## PbPt3S4 (Pmmm)
DFT (LDA) results
theoretical density: 9.360 g/cm^3
nearest-neighbor distance averaged over all atoms: 2.354 Å
a-axis length: 3.439 Å
unit-cell parameter b: 3.555 Å
c: 13.36 Å
mean distance between the lead site and the 4 closest atoms: 2.817 Å

## beta-GaN
GW (G₀W₀@LDA) results
theoretical electronic band gap: 2.56 eV
observed: band gap = 3.3 eV (zincblende, 0 K)

## cubic Cs2AgGaF6 (Fm-3m, #225)
PET-OMAD-S (machine-learned potential) results
G_H: 14.13 GPa
isotropic Young's modulus in the Voigt–Reuss–Hill (VRH) scheme: 38.70 GPa
elastic tensor component C11: 63.41 GPa
elastic tensor component C12: 42.30 GPa
elastic tensor component C44: 17.18 GPa
Poisson's ratio (Voigt–Reuss–Hill average): 0.369

## tetragonal ScTaO4 (I-4m2, #119)
DFT-r2SCAN results
harmonic mean of the directional hole effective masses: 1.868 mₑ

## defect chalcopyrite CdGa2Te4
DFT-HSE06 results
theoretical electronic band gap: 1.84 eV

## LiCuIn2Se4 (I-4), -3.6% biaxial strain in the (001) plane, other dimensions held
PET-OMAD-S (machine-learned potential) results
minimum optical phonon frequency ω_min at the Γ point (imaginary modes negative): 43.85 cm⁻¹

## cubic SbO2 (Fm-3m, #225)
DFT-PBE results
heat of formation: -0.81 eV atom⁻¹
observed: Sb2O4 (phase not stated): formation enthalpy = -907.5 kJ/mol (298 K)

## monoclinic Cr3CoAs4 (P2/m, #10)
revPBE results
remark: doubtful: it includes the strain energy of another functional's geometry
heat of formation: -0.13 eV atom⁻¹

## orthorhombic LiTaO3 (Cmcm, #63)
HSEsol results
theoretical direct gap E_g,dir: 5.251 eV
observed: LiTaO3 (R3c): smallest direct gap = 4.9 eV (298 K)

## monoclinic HfWV2S8 (P2/m, #10)
MACE-MPA-0 (machine-learned potential) results
compression modulus: 61 GPa

## orthorhombic Tl2NiVO4 (Imma, #74)
DFT-r2SCAN results
largest local spin magnetic moment μ_spin: 1.570 μB

## tetragonal FeCoPt (I4mm, #107)
MACE-MPA-0 (machine-learned potential) results
remark: without LO-TO splitting
ω_max(Γ): 210 cm⁻¹